Calculated properties

Ca5TlSi2 (I4/mcm) / DFT-r2SCAN / atomic volume 28.8 A^3/atom
GdMg4Tl3 (Amm2) / DFT-r2SCAN / magnetic moment per atom 0.00 μ_B/atom
Be2(BO3)Br (P3, No. 143) / r2SCAN+rVV10 / calculated band gap 4.82 eV
PbZr2O6 (P21/c, No. 14) / DFT-r2SCAN / calculated lowest direct bandgap 2.57 eV
ordered Na0.5Li0.5BF4 (C2/m, No. 12) / r2SCAN0 / atomic volume 11.0 A^3/atom
Cs4Na2Tl2Pb7 (P1, No. 1) / DFT-r2SCAN / magnetic moment per atom 0.00 μ_B/atom
CuGaSiSe4 (I-4) / DFT-HSE06 / calculated lowest direct bandgap 2.61 eV
YFe4Co (P-6m2, No. 187) / DFT-r2SCAN / ρ_calc 7.00 g cm⁻³ / formation energy ΔEcp relative to the most competing phases 30 meV/atom / energy of cohesion 4.65 eV atom⁻¹ / D(EF) 0.55 per eV per atom
Cu7O8 (Fmmm, No. 69) / DFT-r2SCAN (remark: the magnetic order is undecided) / maximum local moment m_max 0.39 μ_B / μ0M 0.05 T / absolute DOS spin polarization at EF 11 %
Au2ICl (I41md) / rev-vdW-DF2 / magnetic moment per atom 0.00 μ_B/atom
CaPr2S4 (I-42d) / DFT-HSE06 (remark: 4f levels left out) / calculated lowest direct bandgap 2.94 eV
Li3SbS4 (P-43m, No. 215) / DFT-PBE / ρ_calc 1.91 g cm⁻³ / energy of cohesion 3.26 eV atom⁻¹
Al(SO4)F (Pna21) / DFT-HSE06 / formation energy -2.27 eV atom⁻¹
Al4CO4 (Cmc21, No. 36) / DFT-r2SCAN / bulk modulus 138 GPa
ScTi4Cl10 (P1, No. 1) / r2SCAN+U+rVV10 / calculated band gap 1.14 eV
BaCuTe2 (P21/c) / DFT-r2SCAN / atomic volume 30.4 A^3/atom
Hf2Al3C4 (P63/mmc, No. 194) / DFT-PBE / magnetic moment per atom 0.00 μ_B/atom
VBr2 (P-3m1, No. 164), double counting: following, kelvin: 600 / PBEsol+DMFT at 600 K, paramagnetic / maximum single-axis long-lived local moment of the paramagnetic phase from DMFT 3.0 μ_B / max. local √⟨m_z²⟩ (DMFT) 3.08 μ_B
ZnCl2 (Fd-3m, No. 227) / DFT-HSE06 / calculated lowest direct bandgap 5.76 eV
Tl2CdGeTe4 (I-42m, No. 121) / DFT-r2SCAN / magnetic moment per atom 0.00 μ_B/atom
Na3LaI3Br3 (R3) / r2SCAN+rVV10 / ρ_calc 3.92 g cm⁻³ / energy of cohesion 3.39 eV atom⁻¹
Li2CaGeO4 (I-4, No. 82) / DFT-HSE06 / calculated lowest direct bandgap 5.83 eV
Na3Li2AlSi2O8 (Cmce) / diffusion Monte Carlo on cohesion (with LDA's fixed nodes) / DMC atomization energy per atom 5.22 eV atom⁻¹
4H-CdI2 / HSE06+D3 / magnetic moment per atom 0.00 μ_B/atom
Lu2CuBeO5 (P4/nmm, No. 129) / DFT-PBE / maximum local moment m_max 0.52 μ_B / μ0M 0.00 T / ferromagnetic stabilization energy relative to the lowest competing magnetic order -17 meV per magnetic atom
RbBiO2 (R-3m, No. 166) / DFT-r2SCAN / atomic volume 18.6 A^3/atom
Y7Pt3 (P63mc, No. 186) / DFT-PBE / atomic volume 27.0 A^3/atom
NdMnReO6 (Pc, No. 7) / r2SCAN+U / ρ_calc 6.73 g cm⁻³
NiMn(CO3)2 (R-3, No. 148) / r2SCAN+U / ρ_calc 4.02 g cm⁻³ / formation energy ΔEcp relative to the most competing phases 1 meV/atom
Y3PS3 (Pm-3m, No. 221) / DFT-r2SCAN / formation energy -2.15 eV atom⁻¹
Cs4MnPF3 (P4/nmm, No. 129), transition: Néel / r2SCAN linear response, mean field / mean-field Néel temperature T_N from linear-response theory 1101 K
Mn2Cl5 (C2/c, No. 15) / DFT-r2SCAN / magnetic moment per atom 0.00 μ_B/atom